1. In2GaAl2As5 in Cm, no. 8: MACE-MPA-0+D3(BJ) (machine-learned potential) formation energy -0.29 eV/atom